Computed values

Compound, Space group, Theory, Electric field gradient V_zz at C [×10²¹ V/m²], Asymmetry parameter η of the C EFG tensor
Ti9C2N4, P-3c1, r²SCAN, 0.43, 0.00